Sc6BBi2 [Fm-3m] / DFT-r2SCAN / avg. Bader vol. (Sc): 15.3 Å³ / avg. Bader vol. (B): 21.4 Å³ / avg. Bader vol. (Bi): 42.6 Å³
ordered Sr$_{0.5}$Ca$_{0.5}$Ag [P4/mmm] / DFT-r2SCAN / d$_{NN}$(Ca–Ag): 3.16 Å / d$_{NN}$(Sr–Ag): 3.42 Å